First-principles data

According to LDA, Hf5RhCo4 (P4/mmm) (remark: doubtful: it includes the strain energy of another functional's geometry) has a heat of formation of -0.51 eV per atom.
According to SevenNet-0 (machine-learned potential), Co1 Ni1 Si2 Ti2 (No. 160) (remark: doubtful: it relaxed to a cell whose proportions differ from the given one's by over 8%) has a heat of formation of -0.51 eV per atom.
According to r²SCAN+rVV10, Ag3 V1 (No. 221) (remark: doubtful: it includes the strain energy of another functional's geometry) has a heat of formation of 0.27 eV per atom.
As measured, SnSe2 (P-3m1) has a formation enthalpy of -125 kJ/mol (298 K). At the r²SCAN+rVV10 level, CdI2-type tin diselenide (remark: doubtful: it includes the strain energy of another functional's geometry) shows a heat of formation of -0.46 eV per atom.
According to LDA, Ba1 O4 (No. 10) (remark: doubtful: it includes the strain energy of another functional's geometry) has a heat of formation of -1.29 eV per atom.
At the MACE-MPA-0 (machine-learned potential) level, Pb3SSeTe (P3m1) shows a heat of formation of -0.51 eV per atom.
At the PBEsol level, Mo5 Ta2 (No. 12) shows a heat of formation of -0.14 eV per atom.
At the MACE-MPA-0 (machine-learned potential) level, Ge2 La1 Ru1 (No. 11) shows a heat of formation of -0.69 eV per atom.
According to MS-B86bl, Mn1 Se4 Si1 Tl2 (No. 121) (remark: doubtful: it includes the strain energy of another functional's geometry) has a heat of formation of -0.48 eV per atom.
At the PET-OMat-S (machine-learned potential) level, Zn4In2AsPN8 (Pm) shows a heat of formation of -0.17 eV per atom.
At the PET-OMat-S (machine-learned potential) level, ordered Zn0.25Hg0.75S0.5Se0.5 (No. 42) shows a heat of formation of -0.30 eV per atom.
At the PET-MAD-S 1.6 (machine-learned potential) level, N3 V4 (No. 166) shows a heat of formation of -1.13 eV per atom.